Computed values

With r²SCAN, we obtain for Cu2GeO4 (space group Fddd) (+1% (110) biaxial strain) a net magnetic moment of 0.00 μB/atom.